Simulation summary

cubic Ca$_{2}$C$_{3}$ (1 1 0) (I-43d, #220) by r2SCAN -> E$_{surf}$ 0.76 J/m2
hexagonal YSb (yttrium antimonide) (P-6m2, #187), (30-31) facet by r2SCAN (remark: perhaps lowered by a distortion) -> E$_{surf}$ 0.88 J/m2
La4YbSi3O13 (P63), (10-11) surface by r2SCAN -> E$_{surf}$ 1.17 J/m2
CdZnGe2As4 (I-4), (102) surface by r2SCAN -> E$_{surf}$ 0.65 J/m2
orthorhombic KVO$_{3}$ (potassium metavanadate) (Pbcm, #57), (1 3 0) facet by r2SCAN+rVV10 (remark: perhaps lowered by a distortion) -> E$_{surf}$ 0.46 J/m2
tetragonal Co$_{8}$Pt (3 0 1) (I4/mmm, #139) by r2SCAN -> E$_{surf}$ 2.18 J/m2
cubic PdCdAs (3 1 1) (F-43m, #216) by r2SCAN (remark: perhaps lowered by a distortion) -> E$_{surf}$ 0.69 J/m2
rhombohedral Sc$_{3}$In$_{3}$Te$_{4}$I$_{4}$ (10-14) (R3m, #160) by r2SCAN+rVV10 (remark: perhaps lowered by a distortion) -> E$_{surf}$ 0.29 J/m2